## MnCo2Ga3 in P-3m1
r2SCAN results
magnetic moment per atom: 0.8 μB per atom

## Te$_2$SeO$_7$ in Pmn2$_1$
HSE06+D3 results
magnetic moment per atom: 0.0 μB per atom

## Cu$_2$HgSiTeS$_3$ in Cm
r2SCAN+rVV10 results
magnetic moment per atom: 0.0 μB per atom

## Ca$_2$AlCrO$_5$ in Ima2
r2SCAN results
magnetic moment per atom: 0.0 μB per atom